Compound; Space group; System; Functional; Result
PdNi; -; (110)-oriented film, ~8 Å slab cut parallel to {100} of the cubic parent structure, with Au occupying the outermost Ni sites; GGA-PBE; theoretical band gap 0.00 eV
CdMg3H6F2; No. 38; -; SevenNet-0 (machine-learned potential); bulk modulus 37 GPa
(100) Pb2SSe surface; No. 31; slab thickness = 6.4 Å; GGA-PBEsol; electron affinity 4.00 eV
Pd2SrPAs; No. 99; -; PET-OMat-S (machine-learned potential); bulk modulus 80 GPa
Al4N2SbP; No. 6; -; MACE-MPA-0 (machine-learned potential); "shear modulus (Hill average) 38.56 GPa; Young's modulus (Hill average) 103.5 GPa; highest zone-centre vibration of the computed cell 585.5 cm⁻¹; Poisson's ratio (Hill average) 0.342; longitudinal speed of sound in a polycrystal 6.613 km/s; transverse speed of sound in a polycrystal 3.244 km/s"
Na2Bi2S3Te; Cm; (010) surface, 8.3 Å film; GGA-PBE; ionization potential 4.83 eV
ZnSiN2; No. 156; -; MACE-MPA-0 (machine-learned potential); "elastic constant C44 63.25 GPa; Poisson's ratio (Hill average) 0.276; longitudinal speed of sound in a polycrystal 7.784 km/s; transverse speed of sound in a polycrystal 4.331 km/s; elastic Debye temperature 648.5 K"
KLi4TaO5; P-1; -; GGA-PBEsol; formation energy -2.36 eV/atom